First-principles data

compound & space group & functional & absorption cross section per unit volume of a small sphere in water from 400 to 700 nm [μm²/μm³] & absorption cross section per unit volume of a small sphere in water from 700 to 1350 nm [μm²/μm³] \\
\hline
Cu2Pt8Ti & C2/m & r2SCAN meta-GGA & 10 & 2.7 \\
Ba2MgSn3 & Cm & r2SCAN meta-GGA & 13 & 4.8 \\
Ca4Pd3Zn & I4/mcm & r2SCAN meta-GGA & 31 & 5.8 \\
Al2ScZr2 & P4/mbm & r2SCAN meta-GGA & 19 & 7.0 \\